DFT (LDA) predicts that GeSb₂Sc₂Se₇ (P3̄m1) (-0.75% equibiaxial strain in (0001)) (remark: doubtful) has a hole mass (harmonic mean over directions) of 0.696 m_e.
DFT-PBEsol gives Cu₂Na₂O₆Te (C2/m) (uniaxial strain ε = +1% along [001]) (remark: doubtful) a hole mass (harmonic mean over directions) of 4.949 m_e.
vdW-DF-C09 gives Pb2ZrTiO6 (Amm2) (+1% uniaxial strain along [100]) a hole mass (harmonic mean over directions) of 0.545 m_e.
DFT-r2SCAN predicts that CO₈Si₃ (C2/m) has a hole mass (harmonic mean over directions) of 1.520 m_e.
DFT-PBEsol gives alpha-quartz germanium dioxide (uniaxial strain ε = +1.5% along [11̄00]) (remark: doubtful) a hole mass (harmonic mean over directions) of 5.902 m_e.
WC predicts that Pb2SnTiO6 (Fm-3m) (remark: doubtful) has a hole mass (harmonic mean over directions) of 0.800 m_e.
SCAN predicts that AsGa₆P₅ (C222) has a hole mass (harmonic mean over directions) of 0.206 m_e.
DFT (LDA) gives O₆SeSn₃ (P1̄) (+1.6% biaxial strain in (001), no Poisson relaxation) (remark: doubtful) a hole mass (harmonic mean over directions) of 2.361 m_e.
vdW-DF-C09 predicts that Mo₃S₈W (Imm2) (+2% equibiaxial strain in (010)) has a hole mass (harmonic mean over directions) of 0.608 m_e.
PBE+D3(BJ) gives MgTe₄Zn₃ (Pmm2) a hole mass (harmonic mean over directions) of 0.241 m_e.
DFT-PBE predicts that CdTe₃Zn₂ (C222₁) (+0.75% equibiaxial strain in (100)) has a hole mass (harmonic mean over directions) of 0.173 m_e, an energy relative to the unstrained cell of 0.479 meV/atom and a mean in-plane stress, positive in tension of 0.380 GPa.
DFT-PBE gives a sheet of Sb2Se2Te (+0.75% uniaxial strain in its plane, at right angles to a shortest lattice vector) a hole mass (harmonic mean over directions) of 0.638 m_e, an energy relative to the unstrained cell of 0.275 meV/atom and a uniaxial stress, positive in tension of 0.424 N/m.
DFT-PBE gives GaAl4As5 (Imm2) a hole mass (harmonic mean over directions) of 0.191 m_e.
DFT (LDA) predicts that ZnSiN2 (R3m) has a hole mass (harmonic mean over directions) of 0.666 m_e.
DFT-PBEsol gives O₄SiSn (P2) (cell parameters taken from TiSiO₄) (remark: doubtful) a hole mass (harmonic mean over directions) of 4.829 m_e.
DFT-PBEsol gives ClCu₄I₃ (Cm) ([001]–[010] shear strain: +5.4%) a hole mass (harmonic mean over directions) of 0.505 m_e, an energy relative to the unstrained cell of 3.207 meV/atom and a shear stress of 0.781 GPa.
PBE+D3(BJ) gives Cd₅HgS₅Se (P3m1) (0.5 GPa) a hole mass (harmonic mean over directions) of 0.263 m_e.
DFT-PBE gives Al₄BN₆Sc (P3m1) (cell parameters taken from YAl₄BN₆) a hole mass (harmonic mean over directions) of 0.822 m_e.
DFT-PBEsol gives Bi2ScAlO6 (P4/mmm) (at 6 GPa) (remark: doubtful) a hole mass (harmonic mean over directions) of 1.481 m_e.
DFT (LDA) predicts that Ca₂CdCl₈Sn (P4mm) has a hole mass (harmonic mean over directions) of 3.040 m_e.
DFT-r2SCAN gives rock-salt LiCl (Fm-3m) (+1% biaxial strain in the (001) plane) (remark: doubtful) a hole mass (harmonic mean over directions) of 1.173 m_e.
LAK gives Br₆GeK₂ (Fm3̄m) (remark: doubtful) a hole mass (harmonic mean over directions) of 1.099 m_e.
DFT-PBEsol gives GeSi2N4 (Pm) a hole mass (harmonic mean over directions) of 1.155 m_e.
DFT-PBEsol gives CdLi₄MgO₄ (C2/m) (remark: doubtful) a hole mass (harmonic mean over directions) of 1.125 m_e.
DFT (LDA) predicts that MgCd2S3 (P63mc) (-1% biaxial strain in the (10-10) plane) has a hole mass (harmonic mean over directions) of 0.392 m_e, an energy relative to the unstrained cell of 1.410 meV/atom and a mean in-plane stress, positive in tension of -0.850 GPa.
DFT-r2SCAN gives disilicon dinitride oxide (Cmc2₁) (-1.6% equibiaxial strain in (001)) (remark: doubtful) a hole mass (harmonic mean over directions) of 3.552 m_e.
DFT-PBEsol predicts that HfO₆Sr₂Zr (P4/mmm) (5 GPa) (remark: doubtful) has a hole mass (harmonic mean over directions) of 1.211 m_e.
AM05 gives magnesium silicon nitride (R3m) (+3% equibiaxial strain in (0001)) (remark: doubtful) a hole mass (harmonic mean over directions) of 0.811 m_e.
PBE+D3(BJ) gives Zn5SSe4 (R3m) a hole mass (harmonic mean over directions) of 0.268 m_e.
DFT (LDA) gives Cd₂F₆Zn (Immm) (12 GPa) (remark: doubtful) a hole mass (harmonic mean over directions) of 3.599 m_e.
r2SCAN+D3(BJ) gives Sc3InAl2N6 (Cm) (+1.5% biaxial strain in the (001) plane) (remark: doubtful) a hole mass (harmonic mean over directions) of 0.680 m_e.
DFT-PBEsol gives 8H-silicon carbide (P6₃mc) (uniaxial strain ε = -3% along [0001]) a hole mass (harmonic mean over directions) of 0.518 m_e, an energy relative to the unstrained cell of 16.75 meV/atom and a uniaxial stress, positive in tension of -16.68 GPa. Experimentally, unstrained SiC (4H, P63mc) has a hole mass of 1 m_e (300 K).